Within r2SCAN, monoclinic HfZr₂Ni₃PdAs₄ [Pm, no. 6] is found to have a Pd 4d orbital occupancy per atom of 9.2, a mean energy of the filled palladium 4d states measured from the Fermi level of -3.88 eV, an As 4s orbital occupancy per atom of 1.5, a mean energy of the filled arsenic 4s states measured from the Fermi level of -12.16 eV, an As 4p orbital occupancy per atom of 3.8 and a mean energy of the filled arsenic 4p states measured from the Fermi level of -4.32 eV.